Tl9Pd13 (space group P-3m1, No. 164), crystal structure from r2SCAN
functional: PBEsol + Boltzmann transport with a constant mean free path
remark: the same calculation in r2SCAN missed its lab check; a component's sign depends on the scattering that is assumed
ordinary weak-field Hall coefficient at 295 K (negative if electron-like) (field along a): -2.35 ×10⁻¹⁰ m³/C
ordinary weak-field Hall coefficient at 295 K (negative if electron-like) (field along c): 1.92 ×10⁻¹⁰ m³/C
ordinary weak-field Hall coefficient at 295 K (negative if electron-like) (averaged over directions): -0.925 ×10⁻¹⁰ m³/C

amorphous Ta2O5 film surface with an areal OH density of 4.7/nm², MoCl5 adsorbed on a full inhibitor layer of acetic acid (bound by AcOH + OH* → C2H3O2* + H2O; 3.9 per nm²), simulation cell cross-section 1.27 nm²
functional: r2SCAN+rVV10
remark: one patch of a glass that a learned potential made; the slab has a lower form
shortest distance from the molecule's Mo to an inhibitor's O: 2.03 Å
height of the precursor's Mo above the undisturbed layer's top heavy atom: -0.1 Å
net Bader charge of the adsorbed molecule: -0.22 e

AlMe2Cl adsorbed on bare diamond(100), with symmetric dimers (2×1), undissociated, 0.99 molecules/nm²
functional: r2SCAN+rVV10
remark: this method missed its lab check; partly dissociated, with a bond stretched by over 18%; counts from the monomer, though the vapour can be largely dimers; at best metastable, as a reacted form is lower in r2SCAN+rVV10
adsorption energy (negative if bound): -1.73 eV

cubic AlSb, C incorporated on the Al sublattice (C_{Al})
functional: DD-RSH-CAM
distance from the C atom to its nearest neighbour, Sb (charge +1): 2.32 Å
displacement of the C atom from the lattice site (charge +1): 0.03 Å